Computed values

formula; symmetry; expt.; theory; formation energy [eV/atom]
KSnAs; P-43m, No. 215; -; r²SCAN; -0.38
LiNiFeF6; Cm, No. 8; -; GGA-PBE; -2.18
CdSi4P4Cl2; P-3m1; -; r²SCAN; -0.48
Na2NiAlO4; P-1, No. 2; -; r2SCAN+U; -2.11
MnAg7O2; R-3m; -; r²SCAN; -0.57
Fe5AlSi2; R-3m; -; r²SCAN; -0.20
Li3SrGa8; P6/mmm; -; r²SCAN; -0.35
Na3Cu8Se8; R-3m; -; r2SCAN+rVV10; -0.47
cubic CeO2; -; formation enthalpy = -1088.7 kJ/mol, or -3.7612 eV/atom (cerianite, 298.15 K); r2SCAN+U; -3.77
monoclinic NaOH; P21/m; NaOH (rhombic, Cmcm): formation enthalpy = -425 kJ/mol (298 K); r²SCAN; -1.43
SrMgSiO4; P212121, No. 19; -; r²SCAN; -3.15
PdAu2In3; Cmcm, No. 63; -; r²SCAN; -0.34